DFT results

C15H13MnN2O4 [P-1] was studied in r²SCAN+rVV10, where its electron occupation of the 2p subshell per carbon atom equals 2.6, its band center ε_2p − E_VBM of occupied C states equals -5.38 eV, its electron occupation of the 2p subshell per oxygen atom equals 4.4 and its band center ε_2p − E_VBM of occupied O states equals -5.61 eV. zinc tellurite (ZnTeO₃) [Pbca] was studied in r2SCAN meta-GGA, where its electron occupation of the 3d subshell per zinc atom equals 9.9, its band center ε_3d − E_VBM of occupied Zn states equals -4.25 eV, its electron occupation of the 5s subshell per tellurium atom equals 1.3, its band center ε_5s − E_VBM of occupied Te states equals -7.88 eV, its electron occupation of the 5p subshell per tellurium atom equals 1.9 and its band center ε_5p − E_VBM of occupied Te states equals -4.00 eV. Zr2Cu3Ga4 [Cmce] was studied in r2SCAN meta-GGA, where its electron occupation of the 4p subshell per gallium atom equals 2.5 and its mean energy of the filled gallium 4p states measured from the Fermi level equals -3.34 eV. LaRhAl2 [Cmcm] was studied in r2SCAN meta-GGA, where its electron occupation of the 3p subshell per aluminum atom equals 2.0 and its mean energy of the filled aluminum 3p states measured from the Fermi level equals -2.84 eV. Within r²SCAN+U, TiPuF₇ [P2₁] is found to have an electron occupation of the 2p subshell per fluorine atom of 5.5 and a band center ε_2p − E_VBM of occupied F states of -5.54 eV. CrSnMoO6 [P42nm] was studied in r²SCAN+U, where its electron occupation of the 4d subshell per molybdenum atom equals 3.5, its band center ε_4d − E_VBM of occupied Mo states equals -4.27 eV, its electron occupation of the 2p subshell per oxygen atom equals 5.0 and its band center ε_2p − E_VBM of occupied O states equals -3.53 eV. InPdMg₄ [I4/mcm] was studied in r2SCAN meta-GGA, where its electron occupation of the 4d subshell per palladium atom equals 9.6, its mean energy of the filled palladium 4d states measured from the Fermi level equals -3.62 eV, its electron occupation of the 5s subshell per indium atom equals 1.5, its mean energy of the filled indium 5s states measured from the Fermi level equals -6.17 eV, its electron occupation of the 5p subshell per indium atom equals 3.6 and its mean energy of the filled indium 5p states measured from the Fermi level equals -2.55 eV. Sc₂Cu₂O₅ [Pna2₁] was studied in r2SCAN meta-GGA, where its electron occupation of the 3d subshell per copper atom equals 9.2, its band center ε_3d − E_VBM of occupied Cu states equals -2.33 eV, its electron occupation of the 3d subshell per scandium atom equals 1.2, its band center ε_3d − E_VBM of occupied Sc states equals -3.84 eV, its electron occupation of the 2p subshell per oxygen atom equals 5.1 and its band center ε_2p − E_VBM of occupied O states equals -3.47 eV. TiMn₃O₆ [P1] was studied in r²SCAN+U, where its electron occupation of the 3d subshell per manganese atom equals 5.0, its band center ε_3d − E_VBM of occupied Mn states equals -3.79 eV, its electron occupation of the 3d subshell per titanium atom equals 1.9, its band center ε_3d − E_VBM of occupied Ti states equals -4.79 eV, its electron occupation of the 2p subshell per oxygen atom equals 5.1 and its band center ε_2p − E_VBM of occupied O states equals -4.14 eV. V₃NbO₁₀ [P4̄m2] was studied in r²SCAN+rVV10, where its electron occupation of the 4d subshell per niobium atom equals 2.6, its band center ε_4d − E_VBM of occupied Nb states equals -3.95 eV, its electron occupation of the 3d subshell per vanadium atom equals 2.9, its band center ε_3d − E_VBM of occupied V states equals -3.85 eV, its electron occupation of the 2p subshell per oxygen atom equals 4.7 and its band center ε_2p − E_VBM of occupied O states equals -2.78 eV. Within r2SCAN meta-GGA, Ba2Au7Bi [P-4m2] is found to have an electron occupation of the 6p subshell per bismuth atom of 3.7 and a mean energy of the filled bismuth 6p states measured from the Fermi level of -3.06 eV. Au₃CsSe₂ [P3̄m1] was studied in r²SCAN+rVV10, where its electron occupation of the 5p subshell per cesium atom equals 6.0, its band center ε_5p − E_VBM of occupied Cs states equals -8.50 eV, its electron occupation of the 5d subshell per gold atom equals 9.6, its band center ε_5d − E_VBM of occupied Au states equals -3.29 eV, its electron occupation of the 4p subshell per selenium atom equals 4.6 and its band center ε_4p − E_VBM of occupied Se states equals -3.13 eV. Al₃GaAg₄Ca₂ [P4̄m2] was studied in r2SCAN meta-GGA, where its electron occupation of the 3p subshell per aluminum atom equals 2.6 and its mean energy of the filled aluminum 3p states measured from the Fermi level equals -2.51 eV. Ru₂SeS₃ [P2₁] was studied in r2SCAN meta-GGA, where its electron occupation of the 4d subshell per ruthenium atom equals 7.1, its band center ε_4d − E_VBM of occupied Ru states equals -1.71 eV, its electron occupation of the 4p subshell per selenium atom equals 4.1, its band center ε_4p − E_VBM of occupied Se states equals -4.07 eV, its electron occupation of the 3p subshell per sulfur atom equals 4.2 and its band center ε_3p − E_VBM of occupied S states equals -4.34 eV. Bi₂Se₂IBr [P3m1] was studied in r²SCAN+rVV10, where its electron occupation of the 6s subshell per bismuth atom equals 2.0, its band center ε_6s − E_VBM of occupied Bi states equals -10.10 eV, its electron occupation of the 6p subshell per bismuth atom equals 2.3, its electron occupation of the 4p subshell per selenium atom equals 4.5, its band center ε_4p − E_VBM of occupied Se states equals -1.98 eV and its electron occupation of the 5p subshell per iodine atom equals 5.3. Al₄Co [Cmmm] was studied in r2SCAN meta-GGA, where its electron occupation of the 3d subshell per cobalt atom equals 8.1, its mean energy of the filled cobalt 3d states measured from the Fermi level equals -1.92 eV, its electron occupation of the 3p subshell per aluminum atom equals 2.1 and its mean energy of the filled aluminum 3p states measured from the Fermi level equals -4.06 eV. Within r2SCAN meta-GGA, Al₂FeVHf₂ [Amm2] is found to have an electron occupation of the 3p subshell per aluminum atom of 2.5 and a mean energy of the filled aluminum 3p states measured from the Fermi level of -3.21 eV. Within r2SCAN meta-GGA, SnCa₃Si₂O₉ [P2₁/c] is found to have an electron occupation of the 5s subshell per tin atom of 0.7, a band center ε_5s − E_VBM of occupied Sn states of -6.18 eV, an electron occupation of the 5p subshell per tin atom of 0.9, a band center ε_5p − E_VBM of occupied Sn states of -3.57 eV, an electron occupation of the 3p subshell per silicon atom of 0.9 and a band center ε_3p − E_VBM of occupied Si states of -3.96 eV. Bi₂Au₃Pd₄ [C2/m] was studied in r2SCAN meta-GGA, where its electron occupation of the 4d subshell per palladium atom equals 9.4, its mean energy of the filled palladium 4d states measured from the Fermi level equals -2.69 eV, its electron occupation of the 5d subshell per gold atom equals 9.7, its mean energy of the filled gold 5d states measured from the Fermi level equals -4.33 eV, its electron occupation of the 6s subshell per bismuth atom equals 1.8 and its mean energy of the filled bismuth 6s states measured from the Fermi level equals -11.18 eV. Within r2SCAN meta-GGA, Cu₂PdNi [P4/mmm] is found to have an electron occupation of the 3d subshell per nickel atom of 8.9, a mean energy of the filled nickel 3d states measured from the Fermi level of -1.61 eV, an electron occupation of the 4d subshell per palladium atom of 9.5, a mean energy of the filled palladium 4d states measured from the Fermi level of -2.73 eV, an electron occupation of the 3d subshell per copper atom of 9.7 and a mean energy of the filled copper 3d states measured from the Fermi level of -2.57 eV. PdTeCl₂ [P1̄] was studied in r²SCAN+rVV10, where its electron occupation of the 4d subshell per palladium atom equals 9.1, its band center ε_4d − E_VBM of occupied Pd states equals -2.46 eV, its electron occupation of the 5s subshell per tellurium atom equals 1.9, its band center ε_5s − E_VBM of occupied Te states equals -10.94 eV, its electron occupation of the 5p subshell per tellurium atom equals 3.5 and its band center ε_5p − E_VBM of occupied Te states equals -3.46 eV. Within r2SCAN meta-GGA, Ga₃Ir₂RhTi₃ [P6̄2m] is found to have an electron occupation of the 4s subshell per gallium atom of 1.1, a mean energy of the filled gallium 4s states measured from the Fermi level of -7.30 eV, an electron occupation of the 4p subshell per gallium atom of 2.4 and a mean energy of the filled gallium 4p states measured from the Fermi level of -3.46 eV. Within r²SCAN+rVV10, Bi₅InLa₈ [I4̄] is found to have an electron occupation of the 5p subshell per indium atom of 2.3, a mean energy of the filled indium 5p states measured from the Fermi level of -0.98 eV, an electron occupation of the 6s subshell per bismuth atom of 1.6, a mean energy of the filled bismuth 6s states measured from the Fermi level of -10.91 eV, an electron occupation of the 6p subshell per bismuth atom of 3.6 and a mean energy of the filled bismuth 6p states measured from the Fermi level of -2.49 eV. HgBeTe2 [Cm] was studied in r²SCAN+rVV10, where its electron occupation of the 5d subshell per mercury atom equals 10, its band center ε_5d − E_VBM of occupied Hg states equals -7.22 eV, its electron occupation of the 5s subshell per tellurium atom equals 1.7, its band center ε_5s − E_VBM of occupied Te states equals -11.59 eV, its electron occupation of the 5p subshell per tellurium atom equals 4.5 and its band center ε_5p − E_VBM of occupied Te states equals -2.88 eV. Within r2SCAN meta-GGA, Cs2Mo5O16 [C2/c] is found to have an electron occupation of the 5p subshell per cesium atom of 6.0, a band center ε_5p − E_VBM of occupied Cs states of -5.84 eV, an electron occupation of the 4d subshell per molybdenum atom of 3.4, a band center ε_4d − E_VBM of occupied Mo states of -3.80 eV, an electron occupation of the 2p subshell per oxygen atom of 4.7 and a band center ε_2p − E_VBM of occupied O states of -2.17 eV. CdBi₂F₁₂ [P1̄] was studied in r²SCAN+rVV10, where its electron occupation of the 6s subshell per bismuth atom equals 0.9, its band center ε_6s − E_VBM of occupied Bi states equals -7.66 eV, its electron occupation of the 6p subshell per bismuth atom equals 0.8, its band center ε_6p − E_VBM of occupied Bi states equals -2.96 eV, its electron occupation of the 4d subshell per cadmium atom equals 9.9 and its band center ε_4d − E_VBM of occupied Cd states equals -4.27 eV. Within r2SCAN meta-GGA, Cu₄Y₃Si₄ [Immm] is found to have an electron occupation of the 4d subshell per yttrium atom of 2.3, a mean energy of the filled yttrium 4d states measured from the Fermi level of -2.74 eV, an electron occupation of the 3d subshell per copper atom of 9.7, a mean energy of the filled copper 3d states measured from the Fermi level of -3.44 eV, an electron occupation of the 3p subshell per silicon atom of 3.3 and a mean energy of the filled silicon 3p states measured from the Fermi level of -2.94 eV. Within r2SCAN meta-GGA, MoNb₅Sb₂ [P4̄m2] is found to have an electron occupation of the 4d subshell per niobium atom of 4.4, a mean energy of the filled niobium 4d states measured from the Fermi level of -2.26 eV, an electron occupation of the 4d subshell per molybdenum atom of 5.4, a mean energy of the filled molybdenum 4d states measured from the Fermi level of -2.25 eV, an electron occupation of the 5s subshell per antimony atom of 1.3 and a mean energy of the filled antimony 5s states measured from the Fermi level of -10.94 eV. UEu₂SrO₆ [P2₁/c] was studied in r2SCAN meta-GGA, where its electron occupation of the 5d subshell per europium atom equals 1.0, its mean energy of the filled europium 5d states measured from the Fermi level equals -4.09 eV, its electron occupation of the 4f subshell per europium atom equals 6.6, its mean energy of the filled europium 4f states measured from the Fermi level equals -0.65 eV, its electron occupation of the 6d subshell per uranium atom equals 1.6 and its mean energy of the filled uranium 6d states measured from the Fermi level equals -4.85 eV. C₁₂H₁₆K₂N₁₂O₁₆Zn [C2/m] was studied in r²SCAN+rVV10, where its electron occupation of the 2p subshell per oxygen atom equals 4.8, its band center ε_2p − E_VBM of occupied O states equals -2.80 eV, its electron occupation of the 2p subshell per nitrogen atom equals 4.0, its band center ε_2p − E_VBM of occupied N states equals -4.91 eV, its electron occupation of the 1s subshell per hydrogen atom equals 0.4 and its band center ε_1s − E_VBM of occupied H states equals -7.13 eV. Within r²SCAN+rVV10, ScTe5 [Cm] is found to have an electron occupation of the 3d subshell per scandium atom of 1.8, a mean energy of the filled scandium 3d states measured from the Fermi level of -2.22 eV, an electron occupation of the 5s subshell per tellurium atom of 1.9, a mean energy of the filled tellurium 5s states measured from the Fermi level of -11.28 eV, an electron occupation of the 5p subshell per tellurium atom of 4.2 and a mean energy of the filled tellurium 5p states measured from the Fermi level of -2.96 eV. Within r2SCAN meta-GGA, RbRu(SO4)2 [C2/m] is found to have an electron occupation of the 2p subshell per oxygen atom of 4.9 and a band center ε_2p − E_VBM of occupied O states of -5.07 eV.